At the r²SCAN level, RbLi2F3 (I4/mmm) shows a C$_{11}$ of 83.8 GPa, a C$_{12}$ of 75.2 GPa, a C$_{13}$ of 16.2 GPa, a C$_{33}$ of 95.4 GPa, a C$_{44}$ of 20.9 GPa and a C$_{66}$ of 71.5 GPa.
At the r2SCAN+rVV10 level, KMgAuSe2 (Cmme) shows a potassium 3p occupation number per atom of 6.0, a normalized first moment of the occupied K 3p projected density of states about the VBM of -13.83 eV, a gold 5d occupation number per atom of 9.6, a normalized first moment of the occupied Au 5d projected density of states about the VBM of -3.11 eV, a selenium 4p occupation number per atom of 5.1 and a normalized first moment of the occupied Se 4p projected density of states about the VBM of -2.08 eV.
At the r²SCAN level, sodalite-type Li$_{4}$Be$_{3}$(PO$_{4}$)$_{3}$Cl shows a splitting of the top two valence bands of 0.00 eV.
According to r²SCAN, BaAgCrSe$_{3}$ (P2$_{1}$/m, #11) has an average Bader volume per Ag atom of 18.6 Å3, an average Bader volume per Ba atom of 26.6 Å3, an average Bader volume per Cr atom of 11.6 Å3 and an average Bader volume per Se atom of 29.6 Å3.
According to r²SCAN, RbPaVO$_{5}$ (C2/c, #15) has a hole effective mass m$_{h}$* at 8° from [100] of 3.5 m_e, a m$_{h}$ at 8° to the (001) plane normal of 11 m_e and a hole effective mass along the b axis of 23 m_e.
At the r²SCAN level, Sc$_{5}$Zr$_{3}$ (Cmmm, #65) shows an average Bader volume per Sc atom of 16.4 Å3 and an average Bader volume per Zr atom of 36.6 Å3.
At the r²SCAN level, CrVSe$_{3}$ (P2$_{1}$/m, #11) shows a C$_{44}$ of 47.2 GPa, a C$_{55}$ of 35.2 GPa, a C$_{66}$ of 39.5 GPa, a C$_{15}$ of -2.7 GPa, a C$_{25}$ of 6.2 GPa and a C$_{35}$ of 12.3 GPa.
According to r²SCAN, LuRu (Pm$\bar{3}$m, #221) has a Drude plasma energy ħΩ_p of 7.40 eV, a Fermi velocity v$_{F}$ (rms) of 7.06 ×10⁵ m/s and a λ × ρ$_{0}$ of 6.98 ×10⁻¹⁶ Ω m².
According to r2SCAN shifted to the HSE06 gap, Li$_{8}$NpO$_{6}$ (R$\bar{3}$, #148) has a direct optical absorption onset E$_{onset}$ at 1 μm⁻¹ of 3.78 eV, a theoretical onset energy in excess of the band gap E$_{g}$ of 0.05 eV, a direct optical absorption onset E$_{onset}$ at 10 μm⁻¹ of 6.26 eV, an α at 589 nm (direct transitions only) of 0.00 per μm and a limiting efficiency of a 0.5-micrometre-thick solar cell based on the direct absorption spectrum of 0.2 %.
At the r²SCAN level, LaWBO6 (P21) shows a G of 39.6 GPa, an elastic modulus (E) of 106 GPa, a Poisson's ratio σ of 0.34, a ρ$_{calc}$ of 6.18 g/cc, a bulk modulus B of 112 GPa and an A^U of 0.70.
According to HSE06, TlVO$_{2}$(TeO$_{3}$) (Pna2$_{1}$, #33) has a theoretical smallest direct gap of 3.57 eV, a theoretical band gap with SOC of 3.51 eV and a theoretical lowest direct bandgap including spin-orbit interaction of 3.54 eV.
At the r²SCAN level, MgCoP (Pnma) shows a net spin moment of 0.0 μ_B/atom.
At the r2SCAN+rVV10 level, Y5GaSe5 (C2/m) shows a C$_{11}$ of 114 GPa, a C$_{12}$ of 21.3 GPa, a C$_{13}$ of 36.2 GPa, a C$_{22}$ of 170 GPa, a C$_{23}$ of 20.9 GPa and a C$_{33}$ of 123 GPa.
At the r²SCAN level, AgAu$_{2}$ (I4/mmm, #139) shows an E$_{form}$ of -0.1 eV atom⁻¹.
At the r²SCAN level, CsVO$_{2}$(NO$_{3}$)$_{2}$ (P2$_{1}$2$_{1}$2$_{1}$, #19) shows an energy above hull (E$_{hull}$) of 0.0 meV atom⁻¹, an E$_{coh}$ of 4.38 eV atom⁻¹ and a ρ$_{calc}$ of 2.87 g/cc.
According to r²SCAN, Y12Pd6Bi (Im-3) has a σ$_{abs}$/V for a small spherical nanoparticle in water at λ = 400–700 nm of 19 μm²/μm³ and a σ$_{abs}$/V for a small spherical nanoparticle in water at λ = 700–1350 nm of 5.3 μm²/μm³.
At the r2SCAN+rVV10 level, C20H20S2 (P-1) shows a NN C–H separation of 1.08 Å, a nearest-neighbour C–C distance of 1.38 Å and a NN C–S separation of 1.73 Å.
At the r²SCAN level, MgZr6Zn23 (Fm-3m) shows a reflectance at 450 nm of 49 %, a reflectance at 550 nm of 52 %, a reflectance at 633 nm of 55 % and a reflectance at 650 nm of 55 %.
At the HSE06 level, Ag2HgTcF8 (P2/m) shows a theoretical energy gap of 2.8 eV.
According to r²SCAN, Ni$_{21}$SnB$_{20}$ (Pm$\bar{3}$m, #221) has a boron 2p occupation number per atom of 2.8 and a boron 2p band centre (filled states only, Fermi level at zero) of -5.96 eV.
At the r²SCAN level, V$_{2}$Ir$_{3}$Al (P4/mmm, #123) shows a magnitude of the V spin magnetic moment with spin-orbit coupling of 0.73 Bohr magnetons.
According to r2SCAN+rVV10, SnI2O6F2 (P21) has a B/G of 1.82, a longitudinal speed of sound of 3.70 km/s, a shear wave velocity of 2.08 km/s, an average acoustic velocity of 2.32 km/s, a Debye temperature of 283 K and a κ$_{L}$,min of 0.74 W m⁻¹ K⁻¹.
According to r²SCAN, Ba$_{3}$Zn$_{4}$Ga$_{2}$ (C2/m, #12) has an average Bader volume per Ba atom of 30.5 Å3, an average Bader volume per Zn atom of 26.4 Å3 and an average Bader volume per Ga atom of 30.3 Å3.
At the r2SCAN+U shifted to the HSE06 gap level, FeCrF$_{5}$ (P$\bar{1}$, #2) shows a zero-frequency electronic refractive index of 1.57, a high-frequency dielectric constant of 2.46, an index of refraction at 589 nm of 1.59, a birefringence in the long-wavelength limit of 0.034, a Δn at 589 nm of 0.038 and an Abbe number of 41.
At the r²SCAN level, Fe$_{12}$Cu$_{2}$Al$_{37}$ (Cm, #8) shows an average volume per atom of 14 A^3/atom.
According to r2SCAN+U shifted to the HSE06 gap, Y3UO7 (Cmcm) has a zero-frequency electronic refractive index of 2.01, a high-frequency dielectric constant of 4.03, an index of refraction at 589 nm of 2.05, a birefringence in the long-wavelength limit of 0.076, a Δn at 589 nm of 0.079 and an Abbe number of 35.
According to r2SCAN+U, Cu3Cr(PO4)4 (Pm) has an EFG V$_{zz}$ (Cr) of 11.4 ×10²¹ V/m², an asymmetry parameter of the electric field gradient at Cr of 1, a Cr NQCC (absolute value) of 41.3 MHz and a highest nuclear quadrupole resonance frequency of chromium of 23.8 MHz.
According to r²SCAN, ScPt$_{2}$Al (Pmmm, #47) has a scandium 3d occupation number per atom of 1.8, a scandium 3d band centre (filled states only, Fermi level at zero) of -2.62 eV, a platinum 5d occupation number per atom of 9.0, a platinum 5d band centre (filled states only, Fermi level at zero) of -4.09 eV, an aluminum 3p occupation number per atom of 2.3 and an aluminum 3p band centre (filled states only, Fermi level at zero) of -4.95 eV.
At the r²SCAN level, In$_{5}$Se (C2/m, #12) shows an average volume per atom of 28 A^3/atom.
At the r²SCAN level, BeS (P4$_{2}$/mnm, #136) shows a splitting of the top two valence bands of 0.00 eV.
According to r2SCAN+rVV10, Na$_{2}$PbPaCl$_{8}$ (P2/m, #10) has a net magnetization of 0.034 T.
At the r2SCAN+rVV10 level, La$_{6}$RuTe$_{5}$ (C2/m, #12) shows a mean net atomic charge of La from Bader analysis of 1.48 e, a mean net atomic charge of Ru from Bader analysis of -2.22 e and a mean net atomic charge of Te from Bader analysis of -1.33 e.